mercury zinc telluride (Hg2ZnTe3) in P-3m1 by DFT (LDA) → E_f -0.1 eV per atom
WMo2Ge2Si4 in C2/m by MS-B86bl (remark: doubtful: it includes the strain energy of another functional's geometry) → E_f -0.3 eV per atom
CuAgHgSiS4 in I-4 by mBEEF → E_f -0.4 eV per atom
zinc mercury oxide (Zn2HgO3) in C2/m by optB88-vdW (remark: doubtful: it includes the strain energy of another functional's geometry) → E_f -1.2 eV per atom
zinc iridium fluoride (ZnIrF6) in P-31c by DFT (LDA) (remark: doubtful: it includes the strain energy of another functional's geometry) → E_f -2.0 eV per atom
NbW2Al5 in P4/mmm by PET-MAD-S 1.6 (machine-learned potential) → E_f -0.1 eV per atom
Zr4NiPdGe2Si2 in Cm by DFT-HSE06 → E_f -1.0 eV per atom
In2Ga2NSb3 in P3m1 by DFT (LDA) → E_f 0.2 eV per atom
yttrium silver telluride (YAgTe2) in C2/m by DFT (LDA) (remark: doubtful: it includes the strain energy of another functional's geometry) → E_f -0.9 eV per atom
Cd4HfSiO8 in P2/m by MACE-MPA-0 (machine-learned potential) → E_f -2.0 eV per atom
KRbSn2O3 in R-3m by MACE-MPA-0 (machine-learned potential) → E_f -1.6 eV per atom
beryllium nickel silicide (BeNi2Si) in P4/mmm by r2SCAN+rVV10 → E_f -0.4 eV per atom
Ni-Au compound NiAu2 in Cmcm by DFT-PBEsol (remark: doubtful: it relaxed to a cell whose proportions differ from the given one's by over 8%) → E_f 0.1 eV per atom
BiSbSe3 in C2/m by SCAN (remark: doubtful: it includes the strain energy of another functional's geometry) → E_f -0.2 eV per atom
strontium platinum copper germanide (SrPtCuGe2) in I-4m2 by DFT-PBEsol → E_f -0.6 eV per atom
CdScSbS in R3m by MACE-MPA-0 (machine-learned potential) → E_f -0.6 eV per atom
Cd3S2Te in Immm by r2SCAN-L → E_f -0.6 eV per atom
Ti-Nb-Al compound Ti6NbAl5 in P2/m by AM05 (remark: doubtful: it includes the strain energy of another functional's geometry) → E_f -0.3 eV per atom
Mn-Pt-Sn compound MnPt2Sn in Fm-3m by RPA@PBEsol (remark: doubtful: it includes the strain energy of another functional's geometry) → E_f -0.5 eV per atom
NaPbHfNbO6 in F-43m by DFT-r2SCAN → E_f -2.8 eV per atom
Sc5CuSe6S2 in R3m by DFT-PBEsol → E_f -1.5 eV per atom
Cs2Rb2KCuP2 in R-3m by DFT-PBEsol → E_f -0.2 eV per atom
Ag2CdSnSSe3 in Amm2 by MS0 (remark: doubtful: it includes the strain energy of another functional's geometry) → E_f -0.3 eV per atom
Pb2Hg2S3Te in Amm2 by AM05 → E_f -0.3 eV per atom
Pd2NiSiGe2 in P-4m2 by SCAN (remark: doubtful: it includes the strain energy of another functional's geometry) → E_f -0.3 eV per atom
P4SiSe8 in F-43m by DFT-PBEsol → E_f -0.1 eV per atom
lithium aluminum lead oxide (LiAlPb2O6) in R3 by DFT (LDA) (remark: doubtful: it includes the strain energy of another functional's geometry) → E_f -2.0 eV per atom
Nb3Ru3Ge2Si in P31m by PET-OMat-S (machine-learned potential) → E_f -0.5 eV per atom
MgZn5SiO8 in Immm by DFT-r2SCAN → E_f -2.0 eV per atom
Ti-Ru-Au compound Ti4RuAu in P4/mmm by AM05 (remark: doubtful: it includes the strain energy of another functional's geometry) → E_f -0.4 eV per atom
Ba-Au-In compound Ba2Au6In in Fm-3m by MS2 (remark: doubtful: it includes the strain energy of another functional's geometry) → E_f -0.5 eV per atom
Mn-Co-Pt compound Mn2CoPt in P4/mmm by RPA@PBEsol (remark: doubtful: it includes the strain energy of another functional's geometry) → E_f -0.3 eV per atom